Simulation summary

Crystal  Symmetry  Case  Functional  Result
Ba4TeSe3  #221  -  LDA  mean atomic volume 36.1 Å3/atom
Sn2SSe  #25  uniaxial strain ∥ [001]: +1.5%  PBE  elastic strain energy 0.577 meV atom⁻¹; uniaxial stress (tension positive) 0.451 GPa